At the PBEsol on HSE06 geometries level, the As-Zn pair ($\mathrm{As_{N}}$–$\mathrm{Zn_{Ga}}$) in α-GaN (charge 0, spin 1/2, about Cs symmetry, nucleus: Ga with 3 N at 1.92 to 1.94 Å and 1 As at 2.28 Å, 2.28 Å from the atom with the most spin, mean of 2 alike) shows an e²qQ/h for ⁶⁹Ga of 10.3 MHz and a spin density integrated over the atom's Voronoi cell of 0.015 electrons.